Formula  Symmetry  System  Method  Result
TaTlO$_4$  I4$_1$/a, tetragonal  -  DFT-HSE06  computed E$_g$ (direct) 3.27 eV; crystallographic density D$_x$ 10.21 g cm⁻³; energy relative to competing phases 110 meV per atom
Sr2ZrN2  P-3m1  -  vdW-DF-cx  atomic volume 19.2 Å3/atom
Cs3Al7O12  R3m  -  DFT-r2SCAN  ΔH$_f$ -2.87 eV/atom
In$_4$Pd$_4$Li$_3$  Cmmm, orthorhombic  -  the learned potential PET-MAD, at its own relaxed structure and not DFT's  equilibrium volume predicted by a machine-learned interatomic potential 17.78 Å3/atom; MLFF formation energy at the MLFF-optimized geometry -0.502 eV/atom; ML-potential energy above competing phases at the potential's own optimised structure 76 meV per atom
ZnEu$_2$H$_4$Br$_2$  C2, monoclinic  -  r²SCAN+U, with Eu²⁺ and U = 5 eV  r2SCAN+U energy of the lowest unoccupied 4f state 10.9 eV; r2SCAN+U energy of the highest occupied 4f state 0.5 eV
KNiIO6  P-6c2  no spin  DFT-PBE  ΔH$_f$ -0.73 eV/atom
RhPt7B  I4mm  -  DFT-r2SCAN  atomic volume 14.4 Å3/atom
AuLi$_2$Sb  F-43m, cubic  -  DFT-r2SCAN  crystallographic density D$_x$ 7.85 g cm⁻³; energy relative to competing phases 6 meV per atom; atomization energy per atom 2.86 eV/atom; DOS at the Fermi level 0.05 per eV per atom